First-principles data

Interstitial H in CuAu-I ordered InGaAs2 (P-4m2) (In and Ga in alternate (001) planes (the real alloy is mostly random), charge +1, Cs symmetry) was studied in PBEsol at r2SCAN's lattice, where its defect bond length d_H-As from a single-k-point calculation in the 64-site supercell equals 1.562 angstrom.